First-principles data

[LAK on r2SCAN geometries] amorphous InGaZnO4, Ga atom (bonded to 4 O at 1.83 to 1.89 Å), defect-free, quenched sample 6 (remark: such values missed their lab check; a learned potential made the glass): ⁷¹Ga QCC (C_Q) = 15.8 MHz